Calculated properties

KMgBO3 (P63/mmc); r2SCAN+rVV10; conduction-band effective mass 0.46 m_e
O6PbSrTiZr (No. 25); GGA-PBE (remark: doubtful); conduction-band effective mass 0.75 m_e
Hf3O8Zr (No. 121), -1.2% (100) biaxial strain; GGA-PBE; conduction-band effective mass 0.85 m_e
Al4P3As (Amm2); GGA-PBE; conduction-band effective mass 0.31 m_e
SrPbHfTiO6 (Pm), at 6 GPa; r²SCAN (remark: doubtful); conduction-band effective mass 1.46 m_e
Mg4Zn3O7 (R-3m); LDA; conduction-band effective mass 0.29 m_e
AlGa2InO6 (No. 146), -1.5% (0001) biaxial strain; LDA; conduction-band effective mass 0.25 m_e
silica (No. 1), +2% (001) biaxial strain; GGA-PBEsol; conduction-band effective mass 0.58 m_e [measured: SiO2 (amorphous): electron mass = 0.5 m_e (film, tunnelling effective mass, thermally grown thin oxide, Fowler-Nordheim tunnelling)]